Calculated properties

With r²SCAN, we obtain for the F_H defect (next to 2 K and 4 Rb) in Rb3KH4 (space group Pm-3m, cubic) (1 in 16) a lattice constant a of 5.899 Å, a mean distance from the doped site to its 6 nearest neighbours of 2.855 Å and a change in volume per atom of -1.512 %.